tetragonal HfTiMo₂W₂O₁₈ (I4mm, tetragonal) was studied in PET-OMat-S (machine-learned potential) (remark: doubtful: the cell and its end members may not have kept one structure), where its energy of mixing ΔE_mix (reference states: TiMoWO₉ and HfMoWO₉, both in space group P4mm) equals -6.867 meV/atom.